According to DFT (LDA), monoclinic ordered GaP0.6As0.4 (Cm) has a mh* (harmonic average over directions) of 0.162 m_e. At the DFT (LDA) level, Ba2ZnO2Cl2 (C2/m) (remark: doubtful) shows a mh* (harmonic average over directions) of 2.096 m_e. According to r²SCAN+rVV10, Rb2Au2SeS3 (Amm2) (remark: doubtful) has a mh* (harmonic average over directions) of 0.983 m_e. At the optB88-vdW level, rhombohedral CaBi2ZrO6 (R-3) (remark: doubtful) shows a mh* (harmonic average over directions) of 1.483 m_e. At the DFT-r2SCAN level, orthorhombic AlGa2B2P5 (Imm2) shows a mh* (harmonic average over directions) of 0.300 m_e, a highest Γ-point phonon frequency of the simulation cell of 693.7 cm-1 and an E_mix (ref. Al3B2P5 and Ga3B2P5, both Imm2) of -2.840 meV atom⁻¹. At the BLYP level, tetragonal CaZn3O4 (P-4m2) shows a mh* (harmonic average over directions) of 1.912 m_e, a G_Hill of 33.14 GPa, a Young's modulus (Voigt–Reuss–Hill average) of 91.38 GPa, an elastic stiffness constant C11 of 189.9 GPa and an elastic stiffness constant C12 of 72.73 GPa. At the DFT-r2SCAN level, CuAgZnGeS4 (I-4) shows a mh* (harmonic average over directions) of 0.380 m_e, a highest Γ-point phonon frequency of the simulation cell of 365.8 cm-1 and an E_mix (ref. Cu2ZnGeS4 and Ag2ZnGeS4, both I-42m) of 11.92 meV atom⁻¹. At the DFT (LDA) level, cubic LiZrRhSi (F-43m) (remark: doubtful) shows a mh* (harmonic average over directions) of 0.951 m_e. According to DFT (LDA), CaTl2I4 (C2/m) has a mh* (harmonic average over directions) of 0.484 m_e. According to N12, rhombohedral BaMg2As2O8 (R-3) has a mh* (harmonic average over directions) of 2.071 m_e. At the mBEEF level, GaAlAsSb (P3m1) shows a mh* (harmonic average over directions) of 0.152 m_e. At the DFT-PBEsol level, CsRb3Ca4As2Sb2 (I4mm) (remark: doubtful) shows a mh* (harmonic average over directions) of 3.453 m_e. At the DFT-r2SCAN level, monoclinic BaSrHf3O8 (Cm) (remark: doubtful) shows a mh* (harmonic average over directions) of 3.149 m_e. According to rVV10, TiZr2S3Se3 (P3m1) (remark: doubtful: the gap is so narrow that the bands may be inverted) has a mh* (harmonic average over directions) of 0.182 m_e. At the DFT-PBEsol level, rhombohedral Y2ZnGeO6 (R3) (remark: doubtful) shows a mh* (harmonic average over directions) of 1.863 m_e. At the mBJ level, orthorhombic ordered HgS0.4Se0.6 (Imm2) (remark: doubtful: the gap is so narrow that the bands may be inverted) shows a mh* (harmonic average over directions) of 0.090 m_e. According to TASK, trigonal Hf2PtS4Se2 (P3m1) has a mh* (harmonic average over directions) of 1.658 m_e. At the r²SCAN+D3(BJ) level, Sb4Se4Br3Cl (P3m1) shows a mh* (harmonic average over directions) of 0.878 m_e, a highest Γ-point phonon frequency of the simulation cell of 217.2 cm-1 and an E_mix (ref. SbSeCl and SbSeBr, both P3m1) of 0.942 meV atom⁻¹. At the DFT-PBEsol level, monoclinic Ba4AsSe2Cl (P2/m) shows a mh* (harmonic average over directions) of 0.382 m_e, a G_Hill of 20.43 GPa, a Young's modulus (Voigt–Reuss–Hill average) of 51.46 GPa, a ν_VRH of 0.260 and a vL (polycrystal) of 3.600 km/s. At the DFT-PBEsol level, Ba3In2As3P (C2) shows a mh* (harmonic average over directions) of 0.275 m_e, a G_Hill of 21.39 GPa, a Young's modulus (Voigt–Reuss–Hill average) of 54.67 GPa, a highest Γ-point phonon frequency of the simulation cell of 294.6 cm-1, an E_mix (ref. Ba3In2P4 and Ba3In2As4, both C2/c) of -6.817 meV atom⁻¹ and a ν_VRH of 0.278. According to DFT-r2SCAN, rhombohedral MgSiF6 (R-3) (remark: doubtful) has a mh* (harmonic average over directions) of 9.017 m_e. According to DFT-r2SCAN, triclinic ZnGa2S2Te2 (P1) has a mh* (harmonic average over directions) of 0.560 m_e. According to TASK, monoclinic ordered Cd0.25Hg0.25Zn0.5Te0.5Se0.5 (Cm) has a mh* (harmonic average over directions) of 0.268 m_e. According to r²SCAN+rVV10, rhombohedral PtNi3O6 (R3) has a mh* (harmonic average over directions) of 1.901 m_e and a highest spin moment of any atom of 1.602 μB. At the DFT-PBEsol level, tetragonal AgMg2InO4 (I-42m) (remark: doubtful) shows a mh* (harmonic average over directions) of 2.160 m_e. At the vdW-DF2 level, tetragonal Rb2K2OBr2 (I4/mmm) (remark: doubtful) shows a mh* (harmonic average over directions) of 1.492 m_e. According to DFT-PBEsol, hexagonal ordered Ba0.25Ca0.75Se (P6_3/mmc) has a mh* (harmonic average over directions) of 0.394 m_e, a G_Hill of 29.79 GPa, a Young's modulus (Voigt–Reuss–Hill average) of 74.08 GPa, an elastic stiffness constant C11 of 80.95 GPa and an elastic stiffness constant C12 of 29.35 GPa. According to DFT-r2SCAN, triclinic La2TeSeO6F2 (P1) has a mh* (harmonic average over directions) of 2.270 m_e, a highest Γ-point phonon frequency of the simulation cell of 832.2 cm-1 and an E_mix (ref. LaSeO3F and LaTeO3F, both P-1) of -0.301 meV atom⁻¹. According to TM, cubic LiAg3HfSe4 (P-43m) has a mh* (harmonic average over directions) of 0.600 m_e. At the GLLB-SC level, tetragonal ordered Mg0.25Hg0.75S (P-4m2) shows a mh* (harmonic average over directions) of 0.275 m_e. According to TASK, tetragonal ordered In0.8Ga0.2N (I-4) has a mh* (harmonic average over directions) of 0.183 m_e. At the r²SCAN-L level, orthorhombic RbAu2PS4 (I222) shows a mh* (harmonic average over directions) of 0.720 m_e.